According to DFT (r2SCAN), P at the Σ9 (114)[1-10] symmetric tilt grain boundary in fcc Rh (one solute atom per 1.23 nm²) (remark: only its sign was checked against measurements; the host has moments that may be an artifact; the fracture surfaces are metastable) has a free-surface minus interface segregation energy per solute atom (Rice-Wang, negative = embrittling), with the solute at its as-cleaved surface site of -0.77 eV and a change in work of separation per area, solute retained at the site exposed by cleavage of -0.10 J m-2. According to HSE06 on r2SCAN geometries, a Zn atom (bonded to 4 O at 1.97 to 2.00 Å) (the lower in coupling of 2 such) in a-InZnO (In:Zn = 1:3) (defect-free, melt-quenched sample 1) (remark: such values missed their lab check; a learned potential made the glass; the sign means little, as η is near 1) has a ⁶⁷Zn quadrupole coupling constant (C_Q) of -15.5 MHz.